Within PBEsol on HSE06 geometries, a tungsten interstitial (Wᵢ) in hexagonal gallium mononitride (charge +2, spin 1, about Cs symmetry, nucleus: Ga with 4 N at 1.90 to 2.00 Å, 2.84 Å from the atom with the most spin, mean of 2 alike) is found to have a ⁶⁹Ga quadrupole coupling constant of -22.9 MHz and a spin density integrated over the atom's Voronoi cell of 0.021 electrons.